initially bare TiN(100), then modified (N replaced by O: 8.4 per nm²), recoil ejection of Ti from the surface, kick along the outward normal to the Ti atom, which has 2 Ti-N and 3 Ti-O bonds to the surface and lies 0.36 Å below the highest atom, 0.71 nm² cell at 0 K, one trajectory after a recoil of 6.922 eV by r²SCAN molecular dynamics -> largest force drawing Ti back toward the surface 2.78 eV/Å, vertical distance risen by Ti at the point of strongest force 1.41 Å, emission angle with respect to the normal at the moment the titanium escapes the surface 21 degrees, lateral kinetic energy of the Ti atom as it clears the surface 0.08 eV, kinetic energy in the slab upon escape of the titanium atom 0.28 eV, maximum atomic displacement in the slab as the Ti atom clears the surface 0.28 Å